At the SCAN level, orthorhombic CGe3Si2Sn2 (No. 38) (pressurized to 4 GPa) shows a mean density of states in a window of roughly ±0.2 eV centred on E_F of 0.113 states/eV per atom.
According to DFT (r2SCAN), fcc Ag has a mean density of states in a window of roughly ±0.2 eV centred on E_F of 0.257 states/eV per atom, a mean magnitude of the group velocity on the Fermi surface of 14.73 10⁵ m/s, a ħω_p (directional average) of 9.323 eV and a direction-averaged ρλ of 8.521 10⁻¹⁶ Ω m². Measurements on it find a plasma energy of 8.81 eV.
According to MGGAC, tetragonal As4BeHgPb2 (No. 121) has a mean density of states in a window of roughly ±0.2 eV centred on E_F of 0.048 states/eV per atom.
According to WC, LaPtZn2 (R3m) has a mean density of states in a window of roughly ±0.2 eV centred on E_F of 0.610 states/eV per atom and a mean magnitude of the group velocity on the Fermi surface of 4.515 10⁵ m/s.
At the DFT (LDA) level, cubic AlCuNiTi (No. 216) (+1% biaxial strain in (001), no Poisson relaxation) shows a mean density of states in a window of roughly ±0.2 eV centred on E_F of 0.530 states/eV per atom and a mean magnitude of the group velocity on the Fermi surface of 3.111 10⁵ m/s.
According to AM05, trigonal C4SiTaZr2 (No. 156) (+3% equibiaxial strain in (11-20)) has a mean density of states in a window of roughly ±0.2 eV centred on E_F of 0.410 states/eV per atom.
According to DFT (LDA), C49 Si2Zr (-1.5% uniaxial deformation along [100]) has a mean density of states in a window of roughly ±0.2 eV centred on E_F of 0.246 states/eV per atom.
At the hybrid DFT (HSE06) level, hexagonal BCo (No. 194) shows a mean density of states in a window of roughly ±0.2 eV centred on E_F of 0.107 states/eV per atom.
At the DFT (PBEsol) level, CuAg (P-6m2) (on the lattice of PdAg) shows a mean density of states in a window of roughly ±0.2 eV centred on E_F of 0.324 states/eV per atom, a mean magnitude of the group velocity on the Fermi surface of 11.10 10⁵ m/s, a ħω_p (directional average) of 8.497 eV, a ħω_p,ab of 8.612 eV, a c-axis unscreened plasma energy of 8.261 eV and a direction-averaged ρλ of 7.907 10⁻¹⁶ Ω m².
According to r²SCAN+rVV10, hexagonal C2GaMo4Zn (No. 187) has a mean density of states in a window of roughly ±0.2 eV centred on E_F of 0.474 states/eV per atom.
According to DFT (LDA), NbO-type NW (-2% equibiaxial strain in (001)) has a mean density of states in a window of roughly ±0.2 eV centred on E_F of 0.287 states/eV per atom, an E_strain of 31.22 meV/atom and an average in-plane stress (tensile positive) of -22.91 GPa.
At the vdW-DF-cx level, TiMoSSe3 (P3m1) shows a mean density of states in a window of roughly ±0.2 eV centred on E_F of 0.322 states/eV per atom.
According to MS-PBEl, rhombohedral FeTa2V3 (No. 166) has a mean density of states in a window of roughly ±0.2 eV centred on E_F of 0.833 states/eV per atom.
According to hybrid DFT (HSE06), rhombohedral BaCuGaPd (No. 160) (+3% biaxial strain in (0001), no Poisson relaxation) has a mean density of states in a window of roughly ±0.2 eV centred on E_F of 0.496 states/eV per atom, a mean magnitude of the group velocity on the Fermi surface of 6.088 10⁵ m/s, an E_strain of 21.04 meV/atom and an average in-plane stress (tensile positive) of 4.441 GPa.
According to MS-PBEl, rhombohedral N2W3 (No. 166) has a mean density of states in a window of roughly ±0.2 eV centred on E_F of 0.477 states/eV per atom.
At the LAK level, α-Sn (Fd-3m) shows a mean density of states in a window of roughly ±0.2 eV centred on E_F of 0.035 states/eV per atom.
According to DFT (LDA), W2P3 (P-6m2) has a mean density of states in a window of roughly ±0.2 eV centred on E_F of 0.244 states/eV per atom.
According to DFT (PBEsol), InGe2Sb (I-42d) has a mean density of states in a window of roughly ±0.2 eV centred on E_F of 0.055 states/eV per atom, a modulus of rigidity (Hill average) of 25.93 GPa, a VRH Young's modulus of 66.13 GPa, an elastic modulus C11 of 72.79 GPa, an elastic modulus C12 of 37.94 GPa and an elastic modulus C13 of 36.80 GPa.
According to hybrid DFT (HSE06), tetragonal CoTa2 (No. 140) has a mean density of states in a window of roughly ±0.2 eV centred on E_F of 0.652 states/eV per atom.
At the DFT (PBEsol) level, tetragonal AgRu7 (No. 123) (lattice fixed to that of AgCu7) shows a mean density of states in a window of roughly ±0.2 eV centred on E_F of 0.832 states/eV per atom.
At the TM level, Ru7Rh (Fmm2) shows a mean density of states in a window of roughly ±0.2 eV centred on E_F of 0.824 states/eV per atom.
According to DFT (PBEsol), hexagonal Al3AuCu2Zr3 (No. 189) has a mean density of states in a window of roughly ±0.2 eV centred on E_F of 0.382 states/eV per atom, a modulus of rigidity (Hill average) of 73.27 GPa, a VRH Young's modulus of 186.3 GPa, an elastic modulus C11 of 217.7 GPa, an elastic modulus C12 of 79.67 GPa and an elastic modulus C13 of 106.0 GPa.
According to DFT (PBEsol), hexagonal Fe5W (No. 189) has a mean density of states in a window of roughly ±0.2 eV centred on E_F of 1.152 states/eV per atom, a modulus of rigidity (Hill average) of 165.0 GPa, a VRH Young's modulus of 421.9 GPa, an elastic modulus C11 of 528.4 GPa, an elastic modulus C12 of 243.3 GPa and an elastic modulus C13 of 174.1 GPa.
At the DFT (r2SCAN) level, rhombohedral Ca2Cu3Sn (No. 166) shows a mean density of states in a window of roughly ±0.2 eV centred on E_F of 0.435 states/eV per atom, a ħω_p (directional average) of 4.881 eV, a ħω_p,ab of 4.379 eV, a c-axis unscreened plasma energy of 5.754 eV, a direction-averaged ρλ of 14.40 10⁻¹⁶ Ω m² and a (ρλ)_ab of 16.97 10⁻¹⁶ Ω m².